Computed values

Crystal	Symmetry	Case	Theory	Remark	Result
monoclinic Ga₂O₃	-	Al_Ga–Mg_Ga complex, in its lowest form at each charge	HSE06	not checked against measurements	trap level E_t − E_v (1+/0) 0.52 eV; ∂(ε(+1/0) − E_VBM)/∂P -8 meV/GPa; pressure dependence of the (+1/0) level depth below E_C, d(E_C − E_T)/dP 54 meV/GPa
hydroxylated α-cristobalite SiO₂(101) (single silanols, 4.9 OH/nm²)	-	band of the symmetric C-H stretch of CH3 bonded to C (2 modes per cell) at the reacting site after the step O-H* + Ru(EtCp)(dmpd) → O-Ru(dmpd)* + EtCpH (dmpd = 2,4-dimethylpentadienyl), 1.6 nm² cell	PBEsol	the product may have lower forms	mean bond distance of the stretching bonds 1.104 angstrom
amorphous indium gallium zinc oxide with an atomic ratio of In:Ga:Zn = 1:3:2	-	O atom (bonded to 1 In, 1 Ga and 2 Zn; 3.84 Å from the defect) at an O vacancy (charge +2; the missing O was bonded to 2 In, 1 Ga and 1 Zn; nearest metals Zn at 2.2 Å, In at 2.3 Å, In at 2.3 Å, Ga at 2.9 Å and Ga at 3.2 Å)	HSE06 on r2SCAN geometries	such values missed their lab check; a learned potential made the glass	¹⁷O QCC (C_Q) -2.69 MHz
(10-10) surface of AlN with one NH₂ group bonded to each outermost aluminum and one hydrogen atom to each outermost nitrogen	-	band of the bend of NH bonded to three Al (the higher in wavenumber of 2 such; one mode per cell) at the reacting site before the step N-H* + MoO2Cl2 → N-MoO2Cl* + HCl, 0.9 nm² cell	r2SCAN+rVV10	not checked against measurements	infrared band strength per cell for out-of-plane polarisation 0.1 km/mol
amorphous In-Ga-Zn oxide (In:Ga:Zn = 2:1:3)	-	In atom (with a share of the trapped electrons; neighbours O at 2.07 and 2.07 Å; nearest metal Zn at 2.67 Å; 3.11 Å from the defect) at interstitial H (charge -1; as a hydroxyl; nearest metals Ga at 2.3 Å, In at 2.7 Å, Zn at 2.7 Å, In at 2.9 Å and In at 3.0 Å)	r²SCAN	a learned potential made the glass; the structure isn't a minimum in HSE06; it may ionize in a larger cell; metals trap two of the electrons, and in HSE06 such forms are almost never as stable as charge +1	increase in s-electron count within the atomic sphere relative to the same atom without the defect 0.31
Ge impurity at the Σ5 (310)[001] symmetric tilt grain boundary in face-centered cubic Rh	-	substituting on the most open Rh site, one solute atom per 0.91 nm²	r²SCAN	this method missed its lab check	E_seg relative to a substitutional site in bulk Rh (negative if bound) -0.07 eV
Zn₂SnO₄ (P₄₁₂₂) doped to 3.1×10²¹ cm⁻³ with Ce on the Zn sublattice (12.5% of sites)	-	periodic array of neutral dopants, site beside 4 O, at the undoped r2SCAN lattice, no spin-orbit coupling	HSE06 on r2SCAN geometries	not checked against measurements; unreliable, as the coarse k-mesh may polarize the carriers falsely	valence band edge spin splitting (minority minus majority) 0.002 eV; exchange splitting of the conduction band minimum (minority minus majority spin) 0.026 eV
a single Sn adatom at a B step (with a triangular microfacet) of Hf(0001)	-	-	transition-state theory on r2SCAN+rVV10 with PBEsol's prefactor	this method missed its lab check on barriers; the program warned about an electronic state; the slab's magnetism may be an artefact; the prefactor is assumed, and may be tenfold off	push-out rate per path for descending the step at 25 °C 9.8e+09 s⁻¹; push-out rate per path for descending the step at 100 °C 2.8e+10 s⁻¹
aqueous cleavage of the Ga-N bond of Ga(OH)2(H2O)-NHGa(OH)2(H2O) (a cluster model of GaN) by NH2OH (by its O)	-	3 further explicit waters, etchant at 1 mol/L, a path on which the metal first binds the new group	ωB97M-V/SMD//B3LYP-D4	this method missed its lab check; includes the metal's uptake of water; the metal may hold too few waters; forms with a further bridge, which can be much lower, were left out	ΔE_elec of TS1 (Ga-O formation) vs. separated reactants -62.7 kJ mol⁻¹
OH/H-terminated Si(100)-(2×1), one of each per dimer, with all OH groups on the same side of the dimer row	-	reaction O-H* + Sn(NMe2)4 → O-Sn(NMe2)3* + HNMe2 (first ligand exchange), 1.18 nm² cell	ωB97M-V//r2SCAN+rVV10	not checked against measurements	E_ads before reaction (negative = bound) -1.21 eV; reaction energy ΔE, separated reactants → separated products -1.30 eV; reaction energy from separated reactants to adsorbed products, before desorption -1.86 eV; desorption energy E_des (gaseous product) 0.56 eV
amorphous indium gallium zinc oxide with an atomic ratio of In:Ga:Zn = 1:1:2	-	Zn atom (bonded to 5 O; 3.27 Å from the defect) at an O vacancy with one H 3.1 Å away (charge -1; as H on metal; the missing O was bonded to 2 Ga and 1 Zn; the metals nearest to the vacant site are In at 1.8 Å, Zn at 2.1 Å, Ga at 2.7 Å, In at 3.0 Å and Ga at 3.1 Å)	HSE06 on r2SCAN geometries	such values missed their lab check; a learned potential made the glass; it may ionize in a larger cell; metals trap two of the electrons, and in HSE06 such forms are almost never as stable as charge +1	C_Q (e²qQ/h) of ⁶⁷Zn -23.6 MHz
SiH₃CH₃ adsorbate on CoSi₂(111) (Si termination) precovered with acetylacetonate at 3.4 nm⁻²	-	1.49 nm² cell, acac: acetylacetonate	optB88-vdW//rev-vdW-DF2	the same calculation in rev-vdW-DF2 missed its lab check on clean surfaces; the surface itself rearranges; the layer has a lower arrangement that the search missed	adsorption energy (negative values indicate binding) 0.26 eV
H interstitial near the SiO₂–Ge(001) interface	-	1.0 Å into the amorphous SiO2 from interface 2, bonded to 1 O at charge +1, bonded to 1 Ge at charge -1	HSE06	one site in one model; one charge is only metastable; the H stays a proton, with its electrons on the stack's own atoms; this method missed its lab check	thermodynamic charge-state transition energy (+1/0) from the top of the germanium valence band 0.83 eV; trap level depth E_c − E_t for the +1/0 transition, relative to E_c of germanium -0.17 eV; ε(+1/0) − E_VBM, a-SiO₂ 4.57 eV; separation between the amorphous SiO₂ conduction-band edge and the +1/0 trap level, E_C − E_t 2.90 eV
pristine (10-10) surface of wurtzite ZnO	-	ordered monolayer of the amine C4H11N (R-NH2 → RNH2*, R = butyl), 4.47 molecules per nm², 3 per cell	rev-vdW-DF2	-	number of tail bonds in the gauche conformation 0 per cell; mean molecule–substrate bond count 1 per molecule; average adsorbate–substrate bond length d(N–Zn) 2.10 angstrom
sinoite (Si₂N₂O)	-	Al_Si–V_O complex, in its lowest form at each charge	HSE06	not checked against measurements	relaxation volume at charge +1, Fermi level at the top of the valence band 8.8 Å3; relaxation volume ΔV_rel of the +1 charge state, Fermi energy at the conduction band edge 18.0 Å3; slope of defect formation energy vs. (001) biaxial tensile strain, charge state +1, Fermi level at VBM -86 meV/%; strain derivative of the defect formation energy under uniaxial tension along [100], charge state +1, Fermi level at the VBM 53 meV/%
Hf on Si's site near the interface of monoclinic HfO2(001) on amorphous SiO2	-	6.3 Å into the amorphous SiO2 from interface 2, at a site bonded to 4 O	r²SCAN	one site in one model; shallow levels aren't counted	stable charge across the gap of monoclinic HfO2 0.00 e
amorphous-phase As₂Se₃	-	one H2O molecule, at one cell's bottleneck, centred 2.43 Å from the nearest atom of the undisturbed glass, closest contact H to Se 2.66 Å	r2SCAN+rVV10	a learned potential made the glass; a lower path may be missing	distance covered in the barrier-crossing hop 3.1 angstrom; maximum net host-atom displacement Δr_max for the jump 1.5 angstrom; single-hop migration barrier from the shallower site (coarser settings) 0.08 eV; single-hop migration barrier from the deeper site (coarser settings) 0.38 eV
Ru(C₂H₅)Cl(CO)₃ adsorbed on RuAl(110) exposing both Al and Ru atoms	-	-	r2SCAN+rVV10//rev-vdW-DF2	the same calculation in rev-vdW-DF2 missed its lab check; a ligand is bound by another atom than usual; the slab's lower magnetic state isn't used	formation energy relative to Ru(s), CH₄(g), H₂O(g), HCl(g) and H₂(g) 3.01 eV
reaction Mo(PF3)* → Mo* + PF3* on Mo/Si-terminated tetragonal MoSi2(110)	-	-	harmonic transition-state theory on r2SCAN+rVV10//rev-vdW-DF2	the same calculation in rev-vdW-DF2 missed its lab check on barriers; a ligand is bound by another atom than usual; the saddle has no imaginary mode on a rigid slab	log10 of the rate constant of the forward reaction in s⁻¹ at 200 °C 10.6; log10 of the rate constant of the forward reaction in s⁻¹ at 300 °C 11.0; log10 of the rate constant of the forward reaction in s⁻¹ at 400 °C 11.2
α-Al₂O₃	R-3c	C_Al–Mg_Al complex, in its lowest form at each charge	HSE06	the supercell may bias an open shell's anisotropy; not checked against measurements	P_min (q = +1, E_F at VBM), lowest principal value of the elastic dipole tensor P_ij (P > 0 for expansion) 2.0 eV; elastic dipole tensor, middle principal component, q = +1, E_F at VBM, positive if the defect expands the lattice 5.9 eV; P_1 in the +1 charge state for E_F = E_v (elastic dipole principal values ordered P_1 ≥ P_2 ≥ P_3, positive for dilatation of the crystal) 23.8 eV
gas-phase oxidative addition NbCp(CO)3 + SiH2Cl2 → Nb(SiH2Cl)CpCl(CO)3	-	-	PW6B95-D3(BJ)//ωB97X-D3(BJ)	the same calculation in ωB97M-V missed its lab check on activation energies; part of the path wasn't followed, so the barrier may be higher	activation enthalpy ΔH‡ at 298 K for the singlet pathway from isolated reactants -32.3 kJ mol⁻¹
fourth transition state in the aqueous cleavage of the Ge-N bond of GeF3-NH2 (a cluster model of the oxidised surface of a nitride of Ge) by HF with H3O⁺	-	3 further explicit waters, etchant at 1 mol/L, its parts already together, associative path; at this point: Ge-N breaks and H transfer	B3LYP-D4/C-PCM	-	Ge–N distance to the leaving group 2.738 angstrom; absolute value of the imaginary frequency 188 cm^-1
MoP	P-6m2	Nb diffusing by the vacancy mechanism, on Mo's site, paired with a vacancy of Mo	r²SCAN	not checked against measurements; a structure wasn't relaxed in its final electronic state; activation energies built on it missed their lab check	E_m in the (001) plane 4.05 eV; upper bound on the migration barrier for three-dimensional diffusion 5.40 eV; E_saddle,max (solute hops) − E_min (solute–vacancy pair) 3.75 eV
ZnO (P63mc) with V on 6.25% of the Zn sites (2.6×10²¹ cm⁻³)	-	periodic array of neutral dopants, at the undoped r2SCAN lattice, no spin-orbit coupling	HSE06 on r2SCAN geometries	this method missed its lab check; the Fermi level is uncertain	E_F − E_V 4.070 eV; increase in the optical absorption threshold energy 1.775 eV
reaction Ru(CH3)Cp(CO)2* → Ru(cyclo[CCHCHCHCH])(CH3)(CO)2* + H* on Ru(0001) precovered with 6.3 CH3 per nm²	-	1.59 nm² cell	r2SCAN+rVV10//rev-vdW-DF2	the same calculation in rev-vdW-DF2 missed its lab check on clean surfaces' barriers; the layer rearranges into a higher form than its reference, and a lower one may exist; the search may have missed a lower arrangement of the layer; any barrier to entering the layer is left out	E_TS − E(gas-phase reactant) -1.10 eV
unsupported (001) nanosheet comprising 6 cationic layers of t-HfO₂ (P42/nmc)	-	indexed on a 3.6 × 3.6 × 5.2 Å cell, at +3% biaxial strain, bare	r2SCAN+rVV10	not checked against measurements; it may have no barrier to the lower form; only metastable	effective CN in cation plane 1, numbered from the surface inward and averaged over both faces 4.9; effective CN in cation plane 2, numbered from the surface inward and averaged over both faces 5.9; effective CN in cation plane 3, numbered from the surface inward and averaged over both faces 5.9
zinc-blende AlSb	-	Br_Sb defect	r2SCAN+rVV10 with HSE06 band edges	spin-orbit coupling matters here, and is left out	trap level E_t − E_v (2+/0) 0.93 eV; trap depth E_c − E_t (2+/0) 0.83 eV
amorphous In-Ga oxide (In:Ga = 1:5)	-	O atom (neighbours Ga at 1.86 Å (which has 5 O), Ga at 1.89 Å (5 O), Ga at 1.91 Å (4 O)), defect-free, quenched sample 6, 1 eV broadening, energy scale calibrated to ZnO's measured peak	r2SCAN with half a core hole	not checked against measurements; a learned potential made the glass	O K-edge absorption intensity at the top of peak 1 of 3 (as a cross section) 1.50 Mb; O K-edge XAS intensity at the top of peak 2 of 3 (as a cross section) 0.80 Mb; absolute height of the 3rd of 3 oxygen K-edge absorption peaks 0.51 Mb
gaseous MnEt(CO)5	-	name: pentacarbonyl(ethyl)manganese	G0W0@ωB97X-D3(BJ)//ωB97X-D3(BJ)	not checked against measurements	E_B of occupied level 1 (numbered from the HOMO, degenerate levels grouped) 8.5 eV; E_B of occupied level 2 (numbered from the HOMO, degenerate levels grouped) 9.0 eV; E_B of occupied level 3 (numbered from the HOMO, degenerate levels grouped) 9.0 eV; E_B of occupied level 4 (numbered from the HOMO, degenerate levels grouped) 12.2 eV; E_B of occupied level 5 (numbered from the HOMO, degenerate levels grouped) 12.6 eV; E_B of occupied level 6 (numbered from the HOMO, degenerate levels grouped) 14.0 eV
amorphous Ga-Zn oxide (Ga:Zn = 1:5)	-	O atom (bonded to 1 Ga and 3 Zn; 3.36 Å from the defect) at an O vacancy with one H 2.3 Å away (charge -1; as H on metal; the missing O was bonded to 1 Ga and 3 Zn; the metals nearest to the vacant site are Zn at 1.3 Å, Ga at 1.5 Å, Zn at 2.0 Å, Zn at 2.4 Å and Zn at 3.5 Å)	HSE06 on r2SCAN geometries	such values missed their lab check; a learned potential made the glass; metals trap two of the electrons, and in HSE06 such forms are almost never as stable as charge +1	¹⁷O QCC (C_Q) 2.36 MHz
one H atom filling a single W vacancy 1.2 Å beneath the Si-terminated (112) facet of tetragonal-phase WSi₂	-	H sits at the side of the vacancy, whose formation is included	rev-vdW-DF2	metastable, as the impurity lies lower away from the site	signed vertical distance of H above the clean slab's top atoms -0.29 angstrom; H displacement from the ideal lattice site 1.80 angstrom; shortest d(H–Si) 1.65 angstrom; atoms-in-molecules (AIM) charge of hydrogen -0.63 e; largest atomic displacement in the host lattice 0.50 angstrom
parallel bilayer of H-WTe2 on PtS2 in AbC BcB stacking	-	sites lettered from the bottom, anions in capitals, strained to a common lattice	optB86b-vdW	not checked against measurements	electrostatic potential offset between vacuum plateaus (top minus bottom) 373.7 mV; interlayer shear mode of rigid layers 16.5 cm^-1; interlayer breathing mode frequency in the rigid-layer approximation 27.7 cm^-1